Simulation summary

At the HSE level, V_{Ga}–Hf_{Ga} in monoclinic Ga2O3 (on the Ga site with 4 O neighbours at a mean 1.84 Å and the Ga site with 4 O neighbours at a mean 1.84 Å, net spin 2 μB at charge 0 and 1 μB at charge -1) (remark: it has rearranged away from the named sites; one charge is never the lowest (negative U); such values missed their lab check) shows a Franck–Condon relaxation energy in charge state 0 after a vertical transition from charge state -1 of 1.27 eV, a dimensionless Huang–Rhys coupling constant S for the defect relaxing in charge state 0 from its charge -1 geometry of 33, a ħΩ (charge 0, 0/-1 configuration coordinate) of 33 meV, a Franck–Condon relaxation energy in charge state -1 after a vertical transition from charge state 0 of 1.27 eV, a dimensionless Huang–Rhys coupling constant S for the defect relaxing in charge state -1 from its charge 0 geometry of 31 and a ħΩ (charge -1, 0/-1 configuration coordinate) of 36 meV. According to RPBE on r2SCAN geometries, vacancy-assisted Bi migration in HfN in Fm-3m, #225 (on Hf's site, paired with a vacancy of Hf) (remark: the same calculation in r2SCAN missed its lab check) has an E_a for diffusion at constant c_v of 3.86 eV. At the GGA-PBEsol level, a 5-atom Co cluster on hydroxylated monoclinic HfO2(-111), with 2.3 terminal OH and 2.3 bridging OH per nm² (lowest form found, unreacted with the surface) (remark: the same calculation in r2SCAN+rVV10 missed its lab check) shows an E_b = [n E_adatom/slab − E_cluster/slab − (n − 1) E_slab]/n of 0.91 eV, an adatom detachment energy (one atom, final state an isolated adatom) of 1.51 eV, a formation energy per atom with respect to bulk metal of 2.04 eV and an E_b = (E_slab + n E_atom − E_cluster/slab)/n of 3.78 eV. According to HSE, Si_{Al}–Ge_{Al} in AlN (charge +1, spin 1/2, about Cs symmetry, nucleus: N with 1 Si at 1.72 Å, 2 Al at 1.89 Å and 1 Ge at 2.24 Å, 2.24 Å from the atom with the most spin) (remark: this charge is never the stable one) has a ¹⁴N isotropic hyperfine coupling constant of 97.9 MHz, a nitrogen-14 anisotropic hyperfine parameter (A∥ − a)/2 of 10.3 MHz, an e²Qq/h (¹⁴N) of -0.78 MHz, an EFG asymmetry (V_xx − V_yy)/V_zz of 0.41, a spin-up minus spin-down electron count in the atom's Voronoi cell of 0.228 electrons and an atomic s spin population ρ_s (PAW sphere) of 0.033 electrons. According to HSE06 on r2SCAN geometries, a Ga atom (with a share of the trapped electrons; neighbours O at 1.82, 1.86 and 1.91 Å; nearest metal In at 2.63 Å; 1.71 Å from the defect) at an O vacancy (charge 0; the missing O was bonded to 2 In and 1 Ga; nearest metals In at 1.5 Å, Ga at 1.7 Å, Zn at 2.5 Å, In at 2.7 Å and Ga at 3.0 Å) in low-density non-crystalline InGaZnO4 (mass density 4.75 g/cm³) (remark: such values missed their lab check; a learned potential made the glass; includes a lasting rearrangement of the glass; the sign means little, as η is near 1) has a ⁷¹Ga QCC (C_Q) of 14.1 MHz and an electric-field-gradient (EFG) asymmetry η of 0.82. According to r2SCAN ΔSCF, an O atom (neighbours Zn at 1.95 Å (which has 3 O), Zn at 1.97 Å (4 O), Zn at 2.05 Å (4 O), Zn at 2.10 Å (4 O); 2.95 Å from the defect) at an O vacancy holding one H (charge +1; as H on metal; the missing O was bonded to 2 Ga and 1 Zn; nearest metals Ga at 1.9 Å, Ga at 2.0 Å, Zn at 2.6 Å, Zn at 3.0 Å and Zn at 3.4 Å) in amorphous GaZnO_x (Ga/Zn = 1/5) (remark: not checked against measurements; a learned potential made the glass; without the cell's charged background, about 0.2 eV higher per unit of positive charge) has an O 1s core-level binding energy shift relative to the O average in the defect-free film of 0.26 eV. At the RPBE level, an ordered alloy with C on 1 of 16 Ge sites in Ge in Fd-3m, #227 (neutral Ge15C cell of symmetry F-43m, in shear on (111) along [11-2], other stresses relaxed) (remark: not checked against measurements; earlier instabilities weren't tested) shows an ideal shear strength τ_max (first peak of true stress vs. strain) of 4.65 GPa, a critical engineering shear strain at the stress peak of 24.5 % and a change in ideal shear strength relative to the pure host of -6.0 %. At the r2SCAN+rVV10 level, S_O near the amorphous HfO2/WS2 monolayer heterointerface (0.7 Å into the amorphous HfO2 from interface 1, at a site bonded to 2 Hf, Fermi level at the VBM of monolayer WS2, against orthorhombic S8 and O2 molecules) (remark: one site in one model; not converged with the cell's size; not checked against measurements) shows a formation energy of the defect with charge q = +2 of 1.80 eV. At the rev-vdW-DF2 level, the band of the C-O stretch of CO bonded to Ru (the higher in wavenumber of 2 such; one mode per cell) at the reacting site after the step Ru(chd)(CO)3 → Ru(chd)(CO)2* + CO (chd = 1,3-cyclohexadiene) on hydroxylated α-Al2O3(0001) surface with 15.3 bridging OH groups per nm² (1.4 nm² cell) (remark: not checked against measurements; the product may have lower forms) shows an infrared intensity I_⊥ (per cell, field perpendicular to the surface plane) of 2.5 km/mol. At the r2SCAN+rVV10//rev-vdW-DF2 level, AlH(CH3) on Al3Ta(110) with Al termination and an I precoverage of 5.7 per nm² (1.4 nm² cell) (remark: the same calculation in rev-vdW-DF2 missed its lab check on clean surfaces; the layer rearranges into a higher form than its reference, and a lower one may exist; an adsorbed state may be short-lived) shows a formation energy using bulk aluminum and the gas-phase CH4 molecule as references of -0.27 eV and an E_ads − E_ads(clean surface), positive if weaker of -0.27 eV. At the LAK with a full core hole on r2SCAN geometries level, an O atom (neighbours Zn at 2.02 Å (which has 4 O), In at 2.12 Å (5 O), Zn at 2.16 Å (5 O), In at 2.19 Å (4 O); 2.85 Å from the defect) at an O vacancy (charge 0; the missing O was bonded to 2 In and 1 Zn; nearest metals Zn at 1.6 Å, In at 1.7 Å, In at 1.8 Å, In at 3.3 Å and Zn at 3.6 Å) in amorphous InZnO_x (In/Zn = 1/2) (1 eV broadening, energy scale calibrated to ZnO's measured peak) (remark: such values missed their lab check; a learned potential made the glass) shows an O K-edge XANES peak energy (peak 5 of 5) of 545.0 eV. According to GGA-PBEsol, the band of the bend of OH bonded to Hf and Si (one mode per cell) at the reacting site after the step O-HfCl3* + MeOH → O-HfCl2(OMe)* + HCl (earlier: HfCl4 binds at O-H and loses Cl as HCl) on α-cristobalite SiO2(101) slab bearing 4.9 single silanols (≡Si-OH) per square nanometer of surface (1.6 nm² cell) (remark: not checked against measurements; the product may have lower forms) has an infrared intensity I_⊥ (per cell, field perpendicular to the surface plane) of 370 km/mol.